First-principles data

## orthorhombic Bi$_{3}$PtBa (No. 31), (010) facet, 6.5 Å thick film
vdW-DF3-opt2 results
DOS within ~0.2 eV of E$_{F}$: 0.739 states/eV per atom

## monoclinic NbLaO$_{4}$, calcium at the lanthanum position, substitution level 1/4
r2SCAN results
substitution energy: 4.39 eV

## stannite-type SnCdCu$_{2}$S$_{4}$, silicon at the tin position, substitution level 1/4
HSE06 results
calculated largest spacing between adjacent energy levels near the Fermi level: 1.369 eV
calculated occupied-unoccupied gap: 1.369 eV
experimental value: undoped SnCdCu2S4 (tetragonal, I-42m): band gap 1.39 eV

## hexagonal Al$_{3}$Ir$_{2}$La (No. 191)
vdW-DF results
DOS within ~0.4 eV of E$_{F}$: 0.591 states/eV per atom

## rhombohedral W$_{4}$Ti$_{3}$ (No. 166), (0001) facet, 6.3 Å thick film
r²SCAN+SOC results
workfunction: 4.38 eV

## trigonal Zn$_{7}$CdS$_{6}$Te$_{2}$ (No. 156)
r2SCAN results
calculated largest spacing between adjacent energy levels near the Fermi level: 0.619 eV
calculated occupied-unoccupied gap: 0.619 eV

## triclinic PdIrTa$_{10}$ (No. 2)
r²SCAN+SOC results
DOS within ~0.4 eV of E$_{F}$: 0.658 states/eV per atom
Ta$_{5}$Pd–Ta$_{5}$Ir mixing energy (C2/m endmembers as reference): -2.949 meV atom⁻¹

## Pd2Cu13 (P-1), neutral Cu vacancy (site 2 of 7), 30-atom cell
HSEsol results
DOS within ~0.4 eV of E$_{F}$: 0.233 states/eV per atom

## tetragonal Al$_{2}$Zn$_{4}$Ca (No. 139)
r²SCAN+D3(BJ)-ATM results
E$_{form}$: -0.15 eV atom⁻¹

## tetragonal Y$_{4}$Ge$_{2}$N (No. 139), (001) facet, 7.5 Å thick film
optB88-vdW results
calculated band gap: 0.00 eV

## orthorhombic Mn$_{2}$CrSrF$_{8}$ (No. 65)
MS0 results
remark: not the ground state
calculated band gap: 0.33 eV

## tetragonal Ti$_{2}$CaSrO$_{6}$ (No. 121), (100) facet, 5.4 Å thick film
BEEF-vdW results
VBM depth below vacuum: 5.85 eV